clean Rh(111), reaction MoCl5 → MoCl4* + Cl*, 0.99 nm² periodic slab model
functional: optB88-vdW//r2SCAN+rVV10
remark: r2SCAN+rVV10 missed its lab check on barriers; its electronic state is in doubt; r2SCAN+rVV10's magnetism here may be an artefact
activation barrier relative to the adsorbed state: 0.15 eV
transition-state energy referenced to the reactants at infinite separation: -4.08 eV

4H-SiC(0001), with one OH on each top Si atom, etch step (*C)3Si(OH) + HCl(g) → (*C)3SiCl + H2O(g) (HCl replacing OH), 0.98 nm² cell
functional: HSE06-D3(BJ)//r2SCAN+rVV10
remark: r2SCAN+rVV10 missed its lab check on barriers; on the hexagonally stacked one of this polytype's two terraces; the saddle may be that of another motion
Ea (from the adsorbed state): 2.67 eV
ΔE‡ measured from the separated reactants: 2.34 eV
energy barrier for the back reaction from the adsorbed product complex: 2.49 eV

bare (100) face of TiN, reaction Ru(dmbd)(CO)3 → Ru(CO)3* + dmbd* (Ru(dmbd)(CO)3 = tricarbonyl(2,3-dimethylbutadiene)ruthenium) at a full inhibitor layer of acetylacetone (enol) (bound by Hacac → C5H7O2* + ½ H2; 3.4 per nm²), 1.78 nm² periodic slab model
functional: rev-vdW-DF2//r2SCAN+rVV10
remark: not checked against measurements; from a constrained structure, not a true saddle; its electronic state is in doubt
activation barrier relative to the adsorbed state: 6.61 eV

single-silanol-terminated (101) surface of α-cristobalite SiO2 with a hydroxyl density of 4.9 nm⁻², etch step (*NH)(*O)2SiF + HF(g) → (*NH)(*O)SiF2 + *OH (HF breaking the Si-O back bond; NH in place of one of the site's O neighbours), lateral cell size: 1.63 nm²
functional: rev-vdW-DF2//r2SCAN+rVV10
remark: r2SCAN+rVV10 missed its lab check on barriers
Ea (from the adsorbed state): 1.45 eV
ΔE‡ measured from the separated reactants: 0.82 eV
Ea (reverse): 0.38 eV

clean Mo(110), reaction Mo(CO)6 → Mo(CO)6* (between the inhibitors) at a full inhibitor layer of butylamine (bound by BuNH2 → C4H10N* + ½ H2; 5.9 per nm²), less one molecule per cell,, 1.54 nm² periodic slab model
functional: rev-vdW-DF2//r2SCAN+rVV10
remark: not checked against measurements; its electronic state is in doubt; the top may be a constrained point on the way into the layer
activation barrier relative to the adsorbed state: 1.86 eV

a-HfO2 slab with 6.7 surface OH per nm², reaction C5H7O2* + H* → Hacac at a full inhibitor layer of acetylacetone (enol) (bound by Hacac + OH* → C5H7O2* + H2O; 3.3 per nm²), 1.19 nm² periodic slab model
functional: HSE06-D3(BJ)//r2SCAN+rVV10
remark: r2SCAN+rVV10 missed its lab check on layers' densities and losses; one patch of a glass that a learned potential made
barrier height: 1.54 eV
heat of reaction at the DFT energy level (ΔE), to adsorbed products: 1.09 eV
overall reaction energy to the desorbed, non-interacting products: 2.65 eV
desorption energy of the gaseous by-product: 1.56 eV

x = 1.75 composition of a-SiOₓ modeled by Si40O70, reaction Si-O + NH3 → Si-NH2 + H-O of one molecule with one Si-O bond, average of 3 typical bonds
functional: r2SCAN on r2SCAN+rVV10 geometries
remark: barely checked against measurements; the glass is a bond-switching model; probably about 0.2 eV too low, to judge by coupled cluster on molecules; at some sites the attacked bond doesn't fully break; at some sites it includes the molecule's move from another atom, where it may react more easily
ΔE‡ relative to the molecule's lowest minimum beside the bond: 2.28 eV

H-covered Si(001)-2×1, strained by +1.5% in its plane, reaction Ge (second layer) + Si (top layer) → Ge (top layer) + Si (second layer) (direct exchange between the top two layers; the two bonded atoms swap places directly, with no adatom or vacancy to help), 2.44 nm² cell
functional: RPBE//r2SCAN+rVV10
remark: not checked against measurements; a bare dimer is flat rather than buckled in some state; on this stretched face a flat dimer may be lower
forward activation energy: 3.51 eV
energy barrier of the reverse step: 3.41 eV

amorphous Al2O3 with 7.2 OH per nm², reaction C3H9OSi* + H2 → C3H10OSi + H* at a full inhibitor layer of chlorotrimethylsilane (bound by SiMe3Cl + H* → SiC3H9* + HCl; 2.7 per nm²), 1.11 nm² cell
functional: r2SCAN+rVV10
remark: this method missed its lab check on layers' densities and losses; one patch of a glass that a learned potential made; the slab has a lower form
activation barrier relative to the adsorbed state: 1.69 eV
transition-state energy referenced to the reactants at infinite separation: 1.62 eV

2×1-reconstructed silicon (100) surface with each dimer capped by one NH2 and one H, every NH2 at the same end along the row, reaction N-H* + AlMe3 → N-AlMe2* + CH4 (first ligand exchange), computational cell spanning 1.18 nm^2
functional: r2SCAN+rVV10
remark: this method missed its lab check on barriers
activation energy Ea measured from the adsorbed state: 1.06 eV
E(TS) − E(separated reactants): -0.33 eV
back-reaction barrier from the surface-bound products: 1.16 eV

amorphous Si3N4 with 4.3 NH2 and 4.3 NH per nm², reaction N-H* + Zr(NMe2)4 → N-Zr(NMe2)3* + HNMe2 (Zr(NMe2)4 = tetrakis(dimethylamido)zirconium), 1.16 nm² cell
functional: r2SCAN+rVV10
remark: this method missed its lab check on barriers; crowded by its periodic images; its edge-sharing tetrahedra may be unusually reactive; one patch of a glass that a learned potential made; the slab has a lower form
activation barrier relative to the adsorbed state: 0.25 eV
transition-state energy referenced to the reactants at infinite separation: -0.96 eV

bare GaN(10-10), reaction Zn (adatom) + Ga (top layer) → Zn (top layer) + Ga (adatom) (an adatom's exchange into the top layer), 1.32 nm² simulation cell
functional: HSE06-D3(BJ)//r2SCAN+rVV10
remark: not checked against measurements
forward activation energy: 1.27 eV
energy barrier of the reverse step: 1.48 eV